Simulation summary

crystal & symmetry & system & functional & remark & average outward relaxation of the first-neighbor shell around the defect [Å] & max. displacement of host atoms [Å] \\
\hline
monoclinic Ge3SSeTe & Cm & neutral point defect Vac_Se, 24-atom host supercell & DFT (PBEsol) & - & -0.234 & 0.528 \\
monoclinic Sn3Si5CGe7 & Cm & neutral point defect Vac_Ge (site 1 of 7), 48-atom host supercell & DFT (r2SCAN) & - & -0.528 & 2.109 \\
tetragonal SrCaIr2Si2 & P4mm & neutral point defect Ir_Si (site 2 of 2), 24-atom host supercell & DFT (r2SCAN) & - & -0.044 & 0.213 \\
Pd7Te & Fm-3m & neutral Pd-on-Te antisite, 32-atom cell & DFT (r2SCAN) & - & -0.012 & 0.012 \\
hexagonal Sc3Ir2In3 & P-62m & neutral point defect Sc_Ir, 24-atom host supercell & DFT (r2SCAN) & - & 0.100 & 0.369 \\
hexagonal Hf3GaC2 & P6_3/mmc & neutral point defect Ga_C, 36-atom host supercell & DFT (r2SCAN) & - & 0.208 & 0.283 \\
Ba2TiNbO6 & P4/mmm & neutral O vacancy (next to 2 Ti), 30-atom cell & DFT (r2SCAN) & - & 0.131 & 0.131 \\
trigonal La2AgIn3 & P3m1 & neutral point defect Vac_La (site 2 of 2), 36-atom host supercell & DFT (r2SCAN) & - & -0.093 & 0.202 \\
Cd2Hg2STe3 & Pmm2 & neutral Hg-on-Cd antisite (next to 2 S and 2 Te), 32-atom cell & DFT (PBEsol) & - & 0.022 & 0.055 \\
rhombohedral BaTiH4 & R-3m & neutral point defect Vac_Ba, 42-atom host supercell & DFT (r2SCAN) & doubtful: the cells may differ in a second way, such as a distortion that only some of them made, so their differences needn't come from the stated change & -0.189 & 1.172 \\
orthorhombic MgPd6Zn5 & Cmmm & neutral point defect Vac_Zn (site 3 of 3), 36-atom host supercell & DFT (r2SCAN) & - & -0.031 & 0.057 \\
monoclinic MgCdZnSe3 & Cm & neutral point defect Se_Mg, 36-atom host supercell & DFT (r2SCAN) & - & 0.128 & 0.247 \\
Ti3Te5 & P-1 & neutral Ti vacancy (site 4 of 4), 32-atom cell & DFT (r2SCAN) & - & -0.018 & 0.102 \\
orthorhombic TiNiSi & - & neutral point defect Si_Ni, 24-atom host supercell & DFT (r2SCAN) & - & 0.016 & 0.177 \\
trigonal TiPt4Se8Te2 & P3m1 & neutral point defect Te_Pt (site 3 of 4), 45-atom host supercell & rVV10 & - & 0.238 & 0.246 \\
hexagonal CoNi2InSb & P-6m2 & neutral point defect Ni_Sb, 30-atom host supercell & DFT (r2SCAN) & - & -0.065 & 0.141 \\
tetragonal NaMg2AlS4 & I-42m & neutral point defect Mg_Al, 64-atom host supercell & DFT (r2SCAN) & - & 0.141 & 0.198 \\
trigonal ZrPtSe2Te2 & P-3m1 & neutral point defect Vac_Pt, 24-atom host supercell & r²SCAN+rVV10 & - & -0.103 & 0.715 \\
trigonal Nb3Co8Al & P3m1 & neutral point defect Vac_Nb (next to 1 Al, 12 Co and 3 Nb), 36-atom host supercell & DFT (r2SCAN) & - & -0.044 & 0.222 \\
tetragonal SrAg2GaSn & I4mm & neutral point defect Ga_Ag, 25-atom host supercell & DFT (r2SCAN) & - & -0.037 & 0.080 \\
TaSnS3Se & P3m1 & neutral Se vacancy, 24-atom cell & r²SCAN+D3(BJ) & - & 0.364 & 0.416 \\
trigonal Mg3Y3Cu2Ga & P31m & neutral point defect Ga_Mg, 27-atom host supercell & DFT (r2SCAN) & - & -0.040 & 0.107 \\
orthorhombic ZrPdSi & Pnma & neutral point defect Si_Pd, 24-atom host supercell & DFT (r2SCAN) & - & -0.004 & 0.181 \\
cubic calcium hexafluorosilicate & Fm-3m & neutral point defect Vac_Ca, 32-atom host supercell & DFT (r2SCAN) & - & 0.031 & 0.031 \\